First-principles data

hydroxylated (-111) face of monoclinic-phase HfO2 with singly coordinated OH at 2.3 nm⁻² and bridging OH at 2.3 nm⁻², band of the wag of CH2 bonded to C and Zn (mixed with the rock of CH3 bonded to C; one mode per cell) at the reacting site after the step O-H* + ZnEt2 → O-ZnEt* + C2H6, 1.3 nm² cell
functional: r2SCAN+rVV10
remark: such values missed their lab check in r2SCAN+rVV10; the product may have lower forms
vibrational frequency in the harmonic approximation: 1180 1/cm
harmonic freq. (deuterated, H → D): 987 1/cm